{"compound": "YbVO4", "space_group": "I41/amd", "method": "r2SCAN+D3", "unit cell dimension a [Å]": 7.018, "c [Å]": 6.215, "measured": "a = 7.02, c = 6.23 Å (ZrSiO4 type)"}
{"compound": "antifluorite Be2B", "method": "PBE+D3", "unit cell dimension a [Å]": 4.506, "measured": "a = 4.661 Å (fluorite type)"}